With r2SCAN + dilute-defect thermodynamics, we obtain for V_Al in AuAl (P2₁/m, No. 11) (2e Al sublattice, 1st-neighbour Au at 2.61 Å, β = 92°) (remark: not checked against measurements) a low-T effective defect formation energy, E_f^eff, for the on-stoichiometry crystal of 0.90 eV.

With r2SCAN + dilute-defect thermodynamics, we obtain for Ta on Si's site in Ta2Si (I4/mcm) (remark: not checked against measurements) a low-T effective defect formation energy, E_f^eff, for the on-stoichiometry crystal of 3.64 eV.

Calculations on Al vacancy in Ru2Al3 (I4/mmm) (the 4e Al site) with RPBE + dilute-defect thermodynamics (remark: not checked against measurements) yield a low-T effective defect formation energy, E_f^eff, for the on-stoichiometry crystal of 2.03 eV.

Calculations on Siᵢ in Ti₅Si₃ (P6₃/mcm, No. 193) with PBEsol + dilute-defect thermodynamics (remark: not checked against measurements) yield a low-T effective defect formation energy, E_f^eff, for the on-stoichiometry crystal of 1.46 eV.

With PBEsol + dilute-defect thermodynamics, we obtain for Re_Al in Al₆Re (Cmcm, No. 63) (Al site, Wyckoff position 8g) (remark: not checked against measurements) a low-T effective defect formation energy, E_f^eff, for the on-stoichiometry crystal of 2.82 eV.

Calculations on V_Ni in Ni₅Al₃ (Cmmm, No. 65) (the 2a Ni site, with the a axis shorter than b) with r2SCAN + dilute-defect thermodynamics (remark: not checked against measurements) yield a low-T effective defect formation energy, E_f^eff, for the on-stoichiometry crystal of 1.44 eV.

Calculations on Hf_Al in Al₃Hf (I4/mmm, No. 139) (Al 4d site, D0_22 structure) with r2SCAN + dilute-defect thermodynamics (remark: not checked against measurements) yield a low-T effective defect formation energy, E_f^eff, for the on-stoichiometry crystal of 1.44 eV.

Calculations on off-center Hf on Si's site in HfSi2 (Cmcm) (the 4c Si site whose nearest neighbor is Si at 2.39 Å) with RPBE + dilute-defect thermodynamics (remark: not checked against measurements) yield a low-T effective defect formation energy, E_f^eff, for the on-stoichiometry crystal of 3.16 eV.

With RPBE + dilute-defect thermodynamics, we obtain for Hf on Si's site in Hf2Si (I4/mcm) (remark: not checked against measurements) a low-T effective defect formation energy, E_f^eff, for the on-stoichiometry crystal of 3.64 eV.

Calculations on V_Al in Al₃Lu (Pm3̄m, No. 221) with PBEsol + dilute-defect thermodynamics (remark: not checked against measurements) yield a low-T effective defect formation energy, E_f^eff, for the on-stoichiometry crystal of 1.35 eV.

With RPBE + dilute-defect thermodynamics, we obtain for V_Si in Zr₂Si (I4/mcm, No. 140) (remark: not checked against measurements) a low-T effective defect formation energy, E_f^eff, for the on-stoichiometry crystal of 2.31 eV.

Calculations on Si_Ru in Ru₂Si (Pnma, No. 62) (Ru 4c site with nearest-neighbor Si at 2.44 Å) with PBEsol + dilute-defect thermodynamics (remark: not checked against measurements) yield a low-T effective defect formation energy, E_f^eff, for the on-stoichiometry crystal of 1.28 eV.